Computed values

Crystal  Symmetry  Case  Functional  V defect site moment along the supercell's total magnetic moment [μB]
Ag  Fm-3m  V on Ag's site  DFT-PBEsol  2.58